Task: estimate the RPBE//r2SCAN+rVV10 result for the reaction Zr* + 4 F* + 2 Si(CH3)3(OCH3)(g) → Zr vacancy + ZrF2(OCH3)2(g) + 2 SiF(CH3)3(g) at a top Zr atom (originally bonded to 6 F; already out on the surface, 6.4 Å from its lattice site) on F-covered monoclinic ZrO₂(-111), 18.0 F atoms/nm² (on a reconstructed surface, cell area 1.33 nm²) (remark: r2SCAN+rVV10 missed its lab check on which materials etch; the surface has many rebuilt forms, and lower ones may exist; the surface is metastable, as it has a lower form).
Answer: overall energy of reaction per atom etched 0.59 eV

Task: estimate the r2SCAN ΔSCF on r2SCAN+rVV10 geometries result for a Cl atom (bonded to Al; one of 2 alike) of intact adsorbed AlCl3 on bare Ge(100) in the p(2×2) buckled-dimer reconstruction (surface coverage 0.78 nm⁻²) (remark: not checked against measurements).
Answer: ΔBE(Cl 2p3/2) vs. Cl bonded to Al in AlCl₃(g) -2.83 eV, initial-state contribution to the chlorine 2p3/2 chemical shift from chlorine bonded to aluminum in AlCl₃ vapour -1.21 eV and final-state component ΔE_final of the Cl 2p3/2 shift from Cl bonded to Al in AlCl₃ gas -1.62 eV

Q: What does r2SCAN+rVV10 give for a supported Pd_5 cluster on bare NiAl(110) (lowest-lying isomer found, unreacted with the support) (remark: this method missed its lab check; a larger cell may hold a lower, longer shape)?
A: The detachment energy of one atom to an isolated adatom is 0.33 eV.

Task: estimate the DFT-PBEsol result for the band of the bend of OH bonded to two Zn (the lower in wavenumber of 2 such; 2 modes per cell) at the reacting site after the step O-MoO2Cl* + H2O → O-MoO2(OH)* + HCl (earlier: MoO2Cl2 binds at O-H and loses Cl as HCl) on amorphous InGaZnO₄ surface carrying 6.9 × 10¹⁴ OH/cm² (A_cell = 1.2 nm²) (remark: not checked against measurements; one small patch, and a learned potential made the glass; the product may have lower forms; rough, from few k-points).
Answer: infrared band strength per cell, summed over the two in-plane axes 1100 km/mol

Task: estimate the CCSD(T)//ωB97X-D3(BJ) result for the reaction of B(CH₃)(OCH₃)₂ with CH₃OH to form B(OCH₃)₃ and CH₄ in the gas phase (remark: the same calculation in ωB97M-V missed its lab check on activation energies).
Answer: enthalpy of activation at 298 K (singlet pathway, from separated reactants) 141.7 kJ mol⁻¹

Q: What does r2SCAN+rVV10 give for Sn_6 cluster on β-Si₃N₄(10-10) with 4.5 NH₂ and 4.5 NH groups per nm² (lowest-lying isomer found, unreacted with the support) (remark: this method missed its lab check)?
A: The average energy per atom needed to remove all atoms of the cluster from the surface to vacuum as free atoms is 2.87 eV, the fragmentation energy into adsorbed clusters of 4 and 2 atoms is 2.50 eV and the fragmentation energy into adsorbed clusters of 3 and 3 atoms is 3.69 eV.

Task: estimate the HSE06 ΔSCF on r2SCAN+rVV10 geometries result for an O atom (bonded to C, and to Hf of the surface; accepting an H bond from O) of intact adsorbed hexafluoroacetylacetone (enol) on aminated m-HfO₂(001) surface with bridging NH₂ and bridging OH coverages of 3.8 and 3.8 nm⁻², respectively (surface coverage 0.95 nm⁻²) (remark: its lab check passed, but had no case like this; the surface is metastable, as it has a lower form; at best metastable, as a reacted form is lower; a bond of the surface opens).
Answer: BE(O 1s) relative to E_vac of the surface prior to adsorption (single-line experimental calibration) 535.40 eV and O 1s binding energy shift relative to the substrate peak 0.70 eV

Task: estimate the ωB97M-V/SMD//B3LYP-D4 with no outer waters result for [Sn(C₃H₄N₂)₂(H₂O)₂]²⁺ dissolved in water (distorted seesaw, singlet, ligand bound by 2 ring N, protonated at ring N ×2; ligand, in any protonation state: imidazole).
Answer: Sn-N(ring) bond order (Wiberg) 0.49 and Sn–OH2 Wiberg bond index 0.24

Task: estimate the optB88-vdW//rev-vdW-DF2 result for NH₃* → NH₂* + H* on the Sc/Si-terminated ScSi(010) surface (lattice constants c < a < b) (remark: not checked against measurements).
Answer: ΔE_rxn (species adsorbed separately) -0.84 eV

Task: estimate the PBE0-D3(BJ)/SMD//B3LYP-D4 result for the Si(OSiH₃)₃-OH + H2O Si-O bond-cleavage step in water with NH₄⁺ help, on a cluster model of SiO₂ (extra explicit waters: 3, etchant: 1 M, mechanism: associative) (remark: this method missed its lab check; in ωB97M-V/SMD it lies below a neighboring minimum, so is no barrier from that side).
Answer: Gibbs free energy of TS2 (Si–O bond cleavage with H transfer) relative to the separated reactants at 25 °C 80.0 kJ mol⁻¹

Task: estimate the HSE06-D3(BJ)//r2SCAN+rVV10 result for the etch step *Ga + *NH2 + HF(g) → *Ga-F + NH3(g) (HF turning NH2 into NH3; once the site has reacted with 1 HF) on GaN(10-10), with one F on each top Ga and one H on each top N (0.99 nm² cell) (remark: not checked against measurements; a higher saddle may lie on the way; the saddle covers only a later part of the step).
Answer: barrier height ΔE‡ above the adsorbed pre-reaction complex 1.22 eV and ΔE‡ measured from the separated reactants 0.65 eV

Q: What does r2SCAN on HSE06 geometries give for Mo_Al in wurtzite AlN (charge +2, spin 1/2, about Cs symmetry, nucleus: N with 1 Mo at 1.95 Å and 3 Al at 1.96 Å, 1.95 Å from the atom with the most spin)?
A: The ¹⁴N nuclear quadrupole coupling constant is -0.81 MHz and the ∫(ρ↑ − ρ↓) dV over the atom's Voronoi cell is 0.056 electrons.

Q: What does r2SCAN with HSE06 band edges give for K on Zn's site in zinc-blende ZnSe (F-43m) (remark: this method missed its lab check)?
A: The highest thermodynamically stable charge state is 1 e and the lowest stable defect charge state is -1 e.

Task: estimate the r2SCAN+rVV10 result for the reaction Si-N + H2S → Si-SH + H-N of one molecule with one Si-N bond in amorphous SiOCN containing 11 atomic percent hydrogen (modeled as Si₄₀O₄₀N₁₈C₁₀H₁₄) (one typical 1.74 Å bond, attacked Si coordination: 3 O + 1 N, leaving N coordination: 1 H + 2 Si, angles to the bond at that N: 107°, 139°) (remark: not checked against measurements; the glass is a bond-switching model).
Answer: ΔE(free molecule + empty glass → pre-reaction complex) -0.43 eV

Q: What does rev-vdW-DF2 give for the loss of one H atom from adsorbed H₂O to the Ru(0001) surface, leaving OH* and H*, at a CH₂CHCH₂ precoverage of 2.9 per nm² (lateral cell area: 1.02 nm²) (remark: this method missed its lab check on clean surfaces' barriers; any barrier to entering the layer is left out)?
A: The apparent activation energy relative to the gas-phase reactant is 0.14 eV.

Q: What does PBEsol on HSE06 geometries give for Rh_Ti in antiferrodistortive TiSrO₃ (charge 0, spin 1/2, about C1 symmetry, nucleus: O with 1 Rh at 1.94 Å, 1 Ti at 2.01 Å and 2 Sr at 2.64 to 2.66 Å, 1.94 Å from the atom with the most spin) (remark: some of the distortion may be the host's own)?
A: The ¹⁷O isotropic hyperfine coupling constant is -3.14 MHz, the uniaxial hyperfine constant b of the oxygen-17 nucleus (A∥ = a + 2b) is -15.4 MHz, the CQ(¹⁷O) is -4.91 MHz and the ∫(ρ↑ − ρ↓) dV over the atom's Voronoi cell is 0.102 electrons.

Q: What does DFT (r2SCAN) give for V_O near the SiO₂/Si₀.₇₅Ge₀.₂₅(001) interface, Si₀.₇₅Ge₀.₂₅ strained to Si (distance to interface 1 = 4.2 Å, in a-SiO₂, Si coordination number 2) (remark: one site in one model; shallow levels aren't counted)?
A: The charge state stable throughout the band gap of Si₀.₇₅Ge₀.₂₅ is 0.00 e.

Task: estimate the r2SCAN on HSE06 geometries result for Cr_Zr in monoclinic ZrO₂ (#14) (charge 0, spin 1, about C1 symmetry, nucleus: Zr with 7 O at 2.06 to 2.28 Å, 3.27 Å from the atom with the most spin).
Answer: ∫(ρ↑ − ρ↓) dV over the atom's Voronoi cell 0.006 electrons

Task: estimate the hybrid DFT (HSE06) result for an N vacancy with added 2 F near the interface of pseudomorphic Al0.25Ga0.75N on GaN(0001) (at a depth of 1.6 Å in GaN, measured from interface 1 between its Ga face (0001) and Al₀.₂₅Ga₀.₇₅N) (remark: one site in one model; not checked against measurements).
Answer: Eb relative to 2 free F atoms (positive if bound), at fixed charge q = +1 8.13 eV, binding energy w.r.t. 2 gas-phase F atoms (positive when bound), Fermi level at the valence band edge of GaN 7.22 eV, binding energy w.r.t. 2 gas-phase F atoms (positive when bound), mid-gap Fermi level of GaN 8.13 eV and binding energy relative to 2 free F atoms (positive if bound), Fermi level at the CBM of GaN 7.93 eV

Task: estimate the DFT-PBEsol result for a single Pt adatom at a close-packed step of W(110).
Answer: adatom energy at the step bottom relative to the terrace -0.331 eV

Q: What does rev-vdW-DF2 give for HCOOH adsorbed on Mo(110) precovered with 2.3 acac per nm² (1.75 nm² cell, acac: acetylacetonate) (remark: this method missed its lab check on clean surfaces; the layer has a lower arrangement that the search missed)?
A: The Ead (negative = bound) is -1.19 eV.

Task: estimate the r2SCAN+rVV10 result for a parallel bilayer of MgBr2 on ZrSe2 with its upper layer shifted 1/6 of the cell's long diagonal from AbC CaB stacking (heterostructure strained to a common lattice, labels start at the bottom plane, capital letters mark anions, AbC AbC stacking sits at 1/3) (remark: not checked against measurements).
Answer: stacking energy relative to AbC AbC 40.39 meV per unit cell, interlayer distance between facing atomic planes 3.580 Å and electrostatic potential step Δφ across the slab (vacuum above minus below) 109.8 mV

Task: estimate the DFT (r2SCAN) result for Hf_Ti in AlTi₂C (#194).
Answer: partial charge on hafnium from Bader analysis 1.51 e, Hf magnetic moment 0 Bohr magnetons, V_rel 5.9 Å³ and minimum Hf-C distance 2.20 Å

Task: estimate the HSE06-D3//r2SCAN+rVV10 result for CO adsorbed on bare anatase TiO2(001) (coverage 0.78 per nm², intact) (remark: the real surface's reconstruction is left out; the surface is metastable, as it has a lower form; a bond of the surface opens).
Answer: energy of adsorption, negative when adsorption is favorable -1.63 eV

Task: estimate the TASK on r2SCAN+rVV10 geometries result for 2H-MoSe₂:Cl (P63/mmc, [Cl] = 6.7×10²⁰ cm⁻³, 2.08% of Se sites) (bulk layered crystal, periodic neutral dopants, undoped r2SCAN+rVV10 lattice, site symmetry 3m, no SOC) (remark: not checked against measurements; another form is close in energy, and other methods may prefer it; its carriers are neither clearly free nor bound).
Answer: change in VBM energy due to doping, with the host atom cores as reference -0.020 eV, Bloch character retained by the valence band edge 99 %, percentage contribution of chlorine to the valence band maximum (VBM) 0.2 % and spin splitting at the top of the valence band (E_minority − E_majority) 0.037 eV

Q: What does RPBE on rescaled rev-vdW-DF2 geometries give for Sb in place of one Ru atom 4.2 Å below the Al/Ru-terminated RuAl(110) surface (remark: the same calculation in rev-vdW-DF2 missed its lab check on pure metals)?
A: The ΔE_sub (Sb from SbH₃(g) − 3/2 H₂(g), Ru to Ru(s)) is 0.75 eV.

Task: estimate the DFT (r2SCAN) result for orthorhombic Pmc2₁ MgZnO₂ with Nb at 1.3×10²¹ cm⁻³ on 6.25% of Zn sites (ordered alloy, neutral dopants in a periodic supercell, undoped r2SCAN lattice parameters, without SOC) (remark: not checked against measurements).
Answer: band center of the lowest majority-spin Nb d-derived CB state above the valence-band maximum 3.11 eV, bottom edge of the lowest Nb d level (majority spin) in the CB relative to the VBM 3.10 eV, top of the lowest spin-majority Nb d-derived band in the CB, measured from the VBM 3.12 eV, occupancy of the lowest majority-spin Nb d level in the conduction band 100 % and Nb weight of the lowest majority-spin Nb d level in the conduction band 80 %

Task: estimate the HSE06 on r2SCAN geometries result for an O atom (bonded to 1 In and 3 Zn at 1.95 to 2.13 Å) in a-InGaZnO (In:Ga:Zn = 1:1:4) (pristine, quenched model 6) (remark: such values missed their lab check; a learned potential made the glass).
Answer: ¹⁷O quadrupole coupling constant (C_Q) -3.64 MHz

Q: What does r2SCAN+rVV10//rev-vdW-DF2 give for H atom adsorbed on the mixed Al/Co-terminated CoAl(110) surface with 6.6 H/nm² preadsorbed (lateral cell area: 0.91 nm²) (remark: the same calculation in rev-vdW-DF2 missed its lab check on clean surfaces; the slab's lower magnetic state isn't used)?
A: The ΔE_form, H₂(g) reference is -0.72 eV and the weakening of adsorption relative to the clean surface (positive if weaker) is 0.13 eV.

Q: What does r2SCAN+rVV10 give for Rh(100) slab, initially bare, with Cl surface coverage of 0.9 atoms per square nanometre (A = 1.15 nm² per surface cell) (remark: its electronic state is in doubt)?
A: The broken back-bond count per simulation cell is 0.

Task: estimate the ωB97X-D3(BJ) result for the transition state of the gas-phase protolysis Ni(CH2CHCH2)Cp + PH3 → Ni(CH2CHCH2)(PH2) + CpH (singlet path).
Answer: length of the forming H–C bond 1.36 Å and MBO of the forming H–C bond 0.46

Task: estimate the DFT (r2SCAN) result for a Ga atom (bonded to 4 O; 3.61 Å from the defect) (the lower in coupling of 2 such) at an O vacancy holding two H (charge +2; as one H on metal and a hydroxyl; the missing O was bonded to 4 In; nearest metals In at 2.1 Å, In at 2.2 Å, In at 2.5 Å, In at 2.6 Å and Ga at 3.6 Å) in amorphous In-Ga-O with In:Ga = 2:1 (remark: such values missed their lab check; a learned potential made the glass).
Answer: ⁷¹Ga NMR quadrupolar coupling parameter C_Q 22.1 MHz and η (EFG) 0.09